{"compound": "missing O atom with 2 H atoms added, near the boundary of amorphous HfO₂ on amorphous Al₂O₃", "system": "0.1 Å deep in a-Al₂O₃, measured from interface 1", "method": "DFT-HSE06", "remark": "one site in one model; the passivant doesn't stay bonded at the defect; includes a wider rearrangement of the stack; this method missed its lab check", "(+4/+2) charge transition level above the VBM of amorphous HfO₂ [eV]": 3.21}
{"compound": "V_O near the a-HfO₂/a-SiO₂ interface", "system": "5.5 Å deep in a-SiO₂, measured from interface 1", "method": "DFT-r2SCAN", "remark": "one site in one model; a metastable level in HSE06; the same calculation in HSE06 missed its lab check", "(+2/+1) charge transition level above the VBM of amorphous HfO₂ [eV]": 1.14, "(+1/0) charge transition level above the VBM of amorphous HfO₂ [eV]": 0.11}